Simulation summary

Mg6In2Ga intermetallic (No. 189), (10-10) facet, 6.9 Å thick film by DFT-LDA (remark: doubtful: it includes the strain energy of another functional's geometry) → surface energy 0.7 J m-2
Mn2NiO8 (P-3), sheet, 3 layers by HISS → net spin moment 0.2 Bohr magnetons per atom
Sc4FeAl3 intermetallic (No. 123), (110) facet, 11.3 Å thick film by HSE → work function Φ 4.0 eV
lithium thorium thallium sulfide Li2ThTl2S4 (No. 12), Bi_S center (next to 1 Li), site fraction 1/16 by GGA-PBEsol (remark: doubtful: the moment doesn't fit the electron count, so bands are partly filled on this k-mesh) → total spin magnetic moment of the cell 0.560 μ_B, largest local spin magnetic moment μ_spin 0.153 μ_B
Y2AgSn intermetallic (No. 123) by rMS-RPBEl → mean density of states in a window of roughly ±0.4 eV centred on EF 0.757 states/eV per atom
Sb2S2Te (R3m) by HSE06+D3(BJ) (remark: doubtful: it includes the strain energy of another functional's geometry) → formation enthalpy -0.2 eV atom⁻¹
cesium lead chloride CsPb2Cl5 (No. 71), (100) facet, 8.7 Å thick film by HSEsol → ionization potential 7.0 eV
Sc2Fe3Ir intermetallic (No. 166), neutral Sc_Ir center, supercell size: 24 atoms by PBEsol+DMFT → maximum dynamically screened moment of a d shell in the paramagnetic state 1.357 μ_B, maximum equal-time d-shell moment 2.181 μ_B
Sn3PtS6Te2 (No. 8), neutral V_S center (site 1 of 4), 24-site supercell, all Δμ = 0 relative to the elemental phases by HSE → formation energy 1.6 eV
Bi4Sb2S2Te7 (No. 1), two-dimensional (2D) nanosheet, 1-layer by rVV10 (remark: doubtful) → ionization potential 5.6 eV
pyrochlore Gd2Ir2O7, neutral O_i center, supercell size: 44 atoms by r²SCAN → mean density of states in a window of roughly ±0.4 eV centred on EF 0.296 states/eV per atom, electron spin polarization in an energy window around EF -19.54 %, total spin magnetic moment of the cell 61.86 μ_B, largest local spin magnetic moment μ_spin 6.918 μ_B
LaAuAsH(11-20) (No. 156), 6.5 Å thick film by r²SCAN → conduction band minimum below the vacuum level 3.8 eV
Hf3N2O3 (No. 36), neutral N_i center, supercell size: 32 atoms by GGA-PBEsol → total spin magnetic moment of the cell 1 μ_B, largest local spin magnetic moment μ_spin 0.203 μ_B
BiIn2SbTe6 (Cm) by r²SCANh → theoretical widest band gap in the vicinity of the Fermi level 0.448 eV, theoretical occupied-unoccupied gap 0.448 eV
MgIn8 intermetallic, (001)-cut slab, film thickness ~10 Å by GGA-PBEsol (remark: doubtful) → mean density of states in a window of roughly ±0.2 eV centred on EF 0.388 states/eV per atom
In3AsSb2 (Cm), Te substituting for Sb (next to 5 In and 1 Sb), 1 in 8 by vdW-DF-C09 → mean density of states in a window of roughly ±0.4 eV centred on EF 0.360 states/eV per atom
chalcopyrite ZnSnP2 (No. 122), B_Sn center, site fraction 1/10 by HSE (remark: doubtful: it includes the strain energy of another functional's geometry) → energy of substitution 1.6 eV
calcium platinum oxide Ca2PtO4 (No. 55), (100) facet, 8.6 Å thick film by HISS+SOC → ionization potential 5.7 eV
BiNO4 (No. 39), two-dimensional (2D) nanosheet, 2L by r²SCAN+D3(BJ) → conduction band minimum below the vacuum level 5.1 eV
Sr4Ca3Zn2 intermetallic (No. 12), (010) facet, 6.3 Å thick film by HSE → work function Φ 2.8 eV
HfNbMnCo intermetallic (No. 216), (110) facet, 4.3 Å thick film by HSE → mean density of states in a window of roughly ±0.2 eV centred on EF 0.423 states/eV per atom, electron spin polarization in an energy window around EF -37.70 %, largest local spin magnetic moment μ_spin 3.758 μ_B
Ca2Zn3Ga4Si (P-4m2), neutral Ga-on-Zn antisite (4-fold site), 30-atom cell by r²SCAN → mean density of states in a window of roughly ±0.4 eV centred on EF 0.224 states/eV per atom
LaAg2Al3 intermetallic (No. 191), Y_La center, site fraction 1/9 by r²SCAN → lattice parameter a 5.585 Å, unit-cell parameter c 4.378 Å, average bond length at the dopant site (18 nearest neighbors) 3.413 Å, change in cell volume per atom -0.663 %
LaAg2AlIn intermetallic (No. 123) by vdW-DF3-opt1 → formation enthalpy -0.3 eV atom⁻¹
Hf2TiSe6, V substituting for Ti in a sheet, 1 in 4 by HSE12s → work function Φ 6.3 eV
PdNb2S2Se4 (No. 12) by PET-OMat-S (machine-learned potential) (remark: doubtful: it includes the strain energy of another functional's geometry) → formation enthalpy -0.7 eV atom⁻¹
Ru4Ir4Ni intermetallic (No. 139), (001) facet, 5.6 Å thick film by HSE → mean density of states in a window of roughly ±0.2 eV centred on EF 0.785 states/eV per atom
Ba3LaSn2O9 (P-3m1), Ga substituting for Sn, 1 in 4 by WC (remark: doubtful: it includes the strain energy of another functional's geometry) → energy of substitution 1.3 eV
scheelite-type CaMoO4(101), 4.7 Å thick film by HISS (remark: doubtful: it includes the strain energy of another functional's geometry) → surface energy 0.4 J m-2
tantalum molybdenum carbide Ta2Mo2C3 (No. 2), neutral Ta_Mo center, supercell size: 28 atoms by HSE12s+SOC → mean density of states in a window of roughly ±0.4 eV centred on EF 0.302 states/eV per atom
ScBiRu2O6 (R3), neutral Ru vacancy (site 1 of 2), 30-atom cell, from the pure elements by r²SCAN → formation energy -0.5 eV
V2AlC (R3m), (11-20) surface, 7.2 Å film by r²SCAN → nearest-neighbor distance averaged over all atoms 2.115 Å, film thickness t from the outermost nuclear positions 5.886 Å, shortest interatomic distance d_min 1.897 Å